Calculated properties

Formula, Case, Functional, Theoretical energy gap [eV]
(1 0 0)-oriented orthorhombic ZnSiN2 surface, 7.9 Å slab, GLLB-SC, 4.13